Q: What does PBE-D4 give for SiO$_2$ with the STF topology at 330 K and 1.5 bar (SF$_6$ diluted to 10% in N$_2$)?
A: The selectivity S is 1300.